{"formula": "K2Ni3Se4", "sg": "Fddd", "xc": "r²SCAN+rVV10", "average volume per atom [A^3/atom]": 22}
{"formula": "PmMgAg2", "sg": "Fm-3m", "xc": "PBEsol", "enthalpy of formation [eV atom⁻¹]": -0.3}
{"formula": "Ca3Cu3AsP2", "sg": "P63/mmc", "xc": "r²SCAN+rVV10", "average volume per atom [A^3/atom]": 19}
{"formula": "K3Ni6Ge2P4", "sg": "Cm", "xc": "PBEsol", "mass density [g/cm3]": 4.26, "electronic density of states at the Fermi level N(EF) [per eV per atom]": 0.32}
{"formula": "Cs2F6FeLi", "sg": "P4/mmm", "xc": "HSE06", "HSE06 band gap reduction on ferromagnetic spin alignment [eV]": 0.29, "HSE06 band gap in the ferromagnetic state [eV]": 4.56}
{"formula": "B2BaHfO6", "sg": "R-3m", "xc": "r²SCANh", "total magnetic moment per atom [Bohr magnetons per atom]": 0.0}
{"formula": "Cs2Na2Te4Ti", "sg": "C222", "xc": "HSE06", "computed energy gap [eV]": 2.1}
{"formula": "magnesium indium sulfide", "sg": "P3m1", "xc": "r²SCAN", "enthalpy of formation [eV atom⁻¹]": -1.0}
{"formula": "O7Pr2Tc2 pyrochlore", "xc": "r²SCAN", "remark": "4f moments left out", "total magnetic moment per atom [Bohr magnetons per atom]": 0.0}
{"formula": "I3MgNa", "sg": "C2/c", "xc": "HSE06", "computed energy gap [eV]": 4.2}
{"formula": "SnSi2Br4", "sg": "P-3m1", "xc": "r²SCAN+rVV10", "computed energy gap [eV]": 1.4}
{"formula": "Mg2O6TeTi", "sg": "P-3", "xc": "r²SCAN+rVV10", "enthalpy of formation [eV atom⁻¹]": -2.6}
{"formula": "MgMnN2", "sg": "Pnma", "xc": "r²SCAN", "average volume per atom [A^3/atom]": 11}
{"formula": "Zn2AlCr3Te8", "sg": "R-3m", "xc": "r²SCAN", "enthalpy of formation [eV atom⁻¹]": -0.5}
{"formula": "Cr2Si2Y", "sg": "I4/mmm", "xc": "r²SCAN", "mass density [g/cm3]": 4.88, "energy above the lowest-energy combination of other phases [meV atom⁻¹]": -98, "cohesive energy Ec [eV atom⁻¹]": 4.65, "electronic density of states at the Fermi level N(EF) [per eV per atom]": 0.43}
{"formula": "FeHfO3", "sg": "Cmcm", "xc": "r²SCAN+U", "total magnetic moment per atom [Bohr magnetons per atom]": 0.0}